DFT results

Formula & Space group & Case & Theory & Remark & Result \\
\hline
TiCoIrSn & I-4m2, no. 119 & - & DFT-LDA & doubtful: the average over energy may be far from the value at the Fermi level itself, and can even change the other way & density of states within about 0.2 eV of the Fermi energy 0.766 states/eV per atom; mean Fermi velocity ⟨vF⟩ 1.759 10⁵ m/s \\
MgIn2 & Cmmm, no. 65 & - & optB88-vdW & - & density of states within about 0.2 eV of the Fermi energy 0.415 states/eV per atom \\
SrAlPt2Sn & I-4m2, no. 119 & - & GAM & - & density of states within about 0.2 eV of the Fermi energy 0.493 states/eV per atom \\
HfPdAgGa & F-43m, no. 216 & on the lattice of HfPdCuGa & r2SCAN+rVV10 & - & density of states within about 0.2 eV of the Fermi energy 0.305 states/eV per atom; mean Fermi velocity ⟨vF⟩ 5.855 10⁵ m/s \\
TiW2C2 & Immm & - & r2SCAN+D3(BJ) & - & density of states within about 0.2 eV of the Fermi energy 0.393 states/eV per atom; directionally averaged bare plasma frequency 4.828 eV; direction-averaged resistivity scaling figure of merit (ρ0λ) 11.52 10⁻¹⁶ Ω m² \\
CoAl4As4Se & R3m, no. 160 & - & DFT-LDA & - & density of states within about 0.2 eV of the Fermi energy 0.457 states/eV per atom; spin polarization around the Fermi energy -59.10 %; largest local magnetic moment (spin contribution) 2.132 μB \\
SrGdO4 & Cm, no. 8 & - & TM & doubtful: the cells may be in different spin or electronic states, so their differences needn't come from the stated change & density of states within about 0.2 eV of the Fermi energy 0.509 states/eV per atom \\
Ti4PtLi & P4/mmm, no. 123 & -2.4% biaxial strain in the (110) plane & HSE06 hybrid DFT & - & density of states within about 0.2 eV of the Fermi energy 0.397 states/eV per atom \\